Calculated properties

Q: What does r2SCAN give for triclinic In8O11N (space group P1) (middle pair) (remark: doubtful: the cells may differ in a second way, such as a distortion that only some of them made, so their differences needn't come from the stated change)?
A: The defect–defect interaction energy (negative if attractive) is 0.200 eV.